Simulation summary

Compound & Space group & Functional & Volume per atom [Å^3/atom] \\
\hline
trigonal ReAl$_{15}$C$_{8}$ & No. 156 & DFT (r2SCAN) & 13.1 \\
orthorhombic Sr$_{3}$PdSb$_{2}$ & No. 62 & DFT (r2SCAN) & 32.2 \\